Computed values

* 4H-SiC [P63mc], P on C's site next to a vacancy of C, 4H polytype, charge 0, spin 1/2, on the hexagonal site of C and the quasi-cubic site of C, about Cs symmetry, nucleus: C with 4 Si at 1.87 to 1.95 Å, 3.58 Å from the atom with the most spin, mean of 2 alike: r2SCAN on HSE06 geometries (remark: this charge is never the stable one) net spin within the atom's Voronoi cell 0.033 electrons
* zinc-blende Si0.5Ge0.5, Si vacancy paired with an interstitial H atom, an ordered alloy, charge -2, spin 1/2, about Cs symmetry, nucleus: Si with 4 Ge at 2.40 to 2.42 Å, 6.3 Å from the atom with the most spin, mean of 2 alike: DD-PBE0 on HSE06 geometries net spin within the atom's Voronoi cell 0.017 electrons
* diamond cubic Si [Fd-3m, cubic], Si interstitial, charge +1, spin 1/2, about C3v symmetry, nucleus: Si with 5 Si at 2.35 to 2.47 Å, 2.41 Å from the atom with the most spin, mean of 3 alike: PBEsol on HSE06 geometries (remark: this charge is never the stable one) net spin within the atom's Voronoi cell 0.037 electrons
* quartz (SiO2) [P3221, trigonal], F replacing O paired with the O vacancy, charge 0, spin 1/2, about C1 symmetry, nucleus: Si with 2 O at 1.65 Å and 1 Si at 2.40 Å, part of the defect and with the most spin: HSE net spin within the atom's Voronoi cell 0.598 electrons, integrated s spin density inside the atomic PAW sphere 0.068 electrons, atomic p spin population ρ_p (PAW sphere) 0.187 electrons, atomic d spin population ρ_d (PAW sphere) 0.012 electrons
* β-Si3N4 [P63/m, hexagonal], Si on the N site paired with the N vacancy, charge -3, spin 1/2, on the N site with 3 Si at a mean 1.74 Å and the N site with 3 Si at a mean 1.74 Å, about C1 symmetry, nucleus: Si with 4 N at 1.69 to 1.75 Å, 5.23 Å from the atom with the most spin: HSE net spin within the atom's Voronoi cell 0.012 electrons, integrated s spin density inside the atomic PAW sphere 0.005 electrons, atomic p spin population ρ_p (PAW sphere) 0.006 electrons, atomic d spin population ρ_d (PAW sphere) 0.001 electrons
* monoclinic HfO2, Mn replacing Hf, charge -2, spin 5/2, about C1 symmetry, nucleus: O with 2 Hf at 1.98 to 1.99 Å and 1 Mn at 2.24 Å, 2.24 Å from the atom with the most spin: r2SCAN on HSE06 geometries net spin within the atom's Voronoi cell 0.047 electrons
* rutile SnO2 [P42/mnm], C on O's site, charge -1, spin 1/2, about C2v symmetry, nucleus: Sn with 6 O at 1.99 to 2.08 Å, 4.72 Å from the atom with the most spin: PBEsol on HSE06 geometries net spin within the atom's Voronoi cell -0.001 electrons
* HfZrO4 [Pc], Al on Hf's site, polar orthorhombic phase, Hf and Zr in alternate (001) planes, charge +1, spin 1, about C1 symmetry, nucleus: O with 1 Al at 1.88 Å and 2 Zr at 2.06 to 2.22 Å, 2.61 Å from the atom with the most spin: r2SCAN on HSE06 geometries (remark: a lower, rearranged state exists) net spin within the atom's Voronoi cell 0.078 electrons